DFT results

When tetragonal TaMoRu3Co3 in P4mm is calculated with TM, the heat of formation is -0.1 eV atom⁻¹.
When rhombohedral WSSe in R3m (under biaxial strain of +0.5% in the (0001) plane) is calculated with BEEF-vdW, the lowest zone-center optical phonon frequency (negative if imaginary) is 194.1 cm⁻¹.
We ran SCAN on GaB2P3 in P3m1 and found that its V/N is 14 Å³ per atom.
When orthorhombic Al4GaN5 in Immm is calculated with PBEsol, the static dielectric constant ε0 is 22.